| crystal | space group | case | theory | result |
|---|---|---|---|---|
| Hf2TaZr3N6 | R32, No. 155 | - | r2SCAN+SOC | computed energy band gap 0.00 eV |
| ErFe2Si2 | I4/mmm, No. 139 | +1% biaxial strain parallel to (001) | HSE06 | net magnetization 0.99 μ_B/atom |
| LaYAgMg | P4mm, No. 99 | - | PBEsol | ΔE_f -0.18 eV per atom |
| AuGe2 | C2/c, No. 15 | - | HSE06 | average DOS within approximately ±0.2 eV of the Fermi level 0.335 states/eV per atom |
| Ti2VWN2 | P4mm, No. 99 | - | HSE06 | computed energy band gap 0.00 eV |
| FePt2Ni | P4/mmm, No. 123 | - | WC | average DOS within approximately ±0.2 eV of the Fermi level 0.876 states/eV per atom; ⟨v_F⟩ 3.437 10⁵ m/s; spin polarisation in the vicinity of the Fermi level -55.62 %; maximum local spin moment 3.058 μ_B |
| Ca4Au4AsP3 | Fmm2 | - | PET-OMAD-S (machine-learned potential) | V/N 20.9 Å^3/atom |
| CF5NS2 | P-1, No. 2 | at 1 GPa | HSE06+D3(BJ) | computed energy band gap 4.63 eV |